Calculated properties

When SbP3O9 (Cc, No. 9) is calculated with DFT (r2SCAN), the mass per unit volume is 3.07 g/cm³, the decomposition energy (negative if stable) is 0 meV per atom and the cohesive energy per atom is 5.04 eV/atom.
When Rh6PrGe4 (P-6m2, No. 187) is calculated with DFT (r2SCAN), the mass per unit volume is 10.12 g/cm³, the decomposition energy (negative if stable) is -40 meV per atom and the electronic DOS g(EF) is 0.35 per eV per atom.
We ran DFT (r2SCAN) on V2OF5 (P1) and found that its mass per unit volume is 3.53 g/cm³, its decomposition energy (negative if stable) is -2 meV per atom and its cohesive energy per atom is 5.21 eV/atom.
When MnCd3Te4 (Pmm2, No. 25) is calculated with r2SCAN+rVV10, the mass per unit volume is 5.57 g/cm³, the decomposition energy (negative if stable) is 9 meV per atom and the cohesive energy per atom is 2.70 eV/atom.
We ran r2SCAN+rVV10 on BeHCl (Immm) and found that its mass per unit volume is 1.51 g/cm³, its decomposition energy (negative if stable) is 50 meV per atom and its cohesive energy per atom is 3.36 eV/atom.
We ran DFT (r2SCAN) on Hf3MoN6 (Cmc21) and found that its mass per unit volume is 9.81 g/cm³, its decomposition energy (negative if stable) is 53 meV per atom and its cohesive energy per atom is 6.77 eV/atom.
We ran DFT (r2SCAN) on Pd2YSi (Pnma, No. 62) and found that its mass per unit volume is 7.81 g/cm³, its decomposition energy (negative if stable) is -12 meV per atom, its cohesive energy per atom is 5.25 eV/atom and its electronic DOS g(EF) is 0.35 per eV per atom.
We ran DFT (r2SCAN) on Ga2Mg2Se2S3 (P-3m1, No. 164) and found that its mass per unit volume is 3.72 g/cm³, its decomposition energy (negative if stable) is 2 meV per atom and its cohesive energy per atom is 3.74 eV/atom.